Computed values

antiparallel bilayer of CdI2-type ZnCl2 on H-MoTe2 sliding from AbA BaC to AbA CbA stacking, sites lettered from the bottom, anions in capitals, strained to a common lattice by LDA (remark: not checked against measurements) => lattice constant 3.465 Å, change in the electrostatic potential step (vacuum above minus below) 2.5 mV, switchable 2D polarization (half the magnitude of the change in the vertical dipole per area) 0.011 pC/m, sliding barrier (out of AbA BaC stacking) 15.70 meV per unit cell, sliding barrier per area (out of AbA BaC stacking) 1.510 meV/Å², sliding barrier (out of AbA CbA stacking) 5.23 meV per unit cell
the gas-phase dissociative electron attachment e⁻ + InHCl2 → InCl2⁻ + H by PBE0-D3(BJ)//ωB97X-D3(BJ) (remark: not checked against measurements) => thermochemical threshold energy at 0 K -0.50 eV